α-cristobalite SiO2(101) with 4.9 single silanols per nm², reaction O-Hf(C5H5)(NMe2)2* + N2H4 → O-Hf(C5H5)(NMe2)(NHNH2)* + HNMe2 (co-reactant's ligand exchange; following O-H* + HfCp(NMe2)3 → O-Hf(C5H5)(NMe2)2* + HNMe2; the grafted Hf is bonded to one O of the surface), 1.63 nm² cell by rev-vdW-DF2//r2SCAN+rVV10 (remark: r2SCAN+rVV10 missed its lab check on barriers; a lower path may exist) => forward reaction barrier from the adsorbed state 1.45 eV, energy of the transition state above the separated reactants 0.58 eV, E_a,rev (from adsorbed products) 1.07 eV